Calculations on a free-standing (010) film of 6 cation layers cut from brookite (Pbca) TiO2 (indexed on a 9.2 × 5.4 × 5.1 Å cell, with 2 H2O taken up on each face per 47 Å² cell) with r2SCAN+rVV10 (remark: not checked against measurements; sensitive to the arrangement of H; the k-mesh can miss a band edge) yield an electron affinity measured from the bulk E<sub>C</sub> to the mean of the two surface vacuum levels of 4.39 eV. With r2SCAN+rVV10, we obtain for a substrate-free Hf<sub>0.5</sub>Zr<sub>0.5</sub>O<sub>2</sub> film with a thickness of 4 cation layers, cut parallel to the (101) plane of the polar Pca21 crystal (polarization along c, alternating Hf and Zr planes, 1×2 supercell, 1 O²⁻ moved from the negative to the positive surface per 74 Å² cell) (remark: not checked against measurements; it may have no barrier to the lower form; only metastable; the k-mesh can miss a band edge) an electron affinity E<sub>vac</sub> − E<sub>C</sub> on the side with positive bound polarization charge of 2.73 eV, an E<sub>ea</sub> (negatively polarised face) of 2.71 eV and a calculated E<sub>gap</sub> (counting any surface states) of 3.43 eV. With r2SCAN+rVV10, we obtain for a free-standing (111) film of 5 cation layers cut from polar orthorhombic (Pca21) HfO2 (polar axis c, with 4 × (O replaced by NH) on each face per 45 Å² cell) (remark: not checked against measurements; sensitive to the arrangement of H; the k-mesh can miss a band edge) a χ (bulk CBM, P⁻ surface) of 1.23 eV.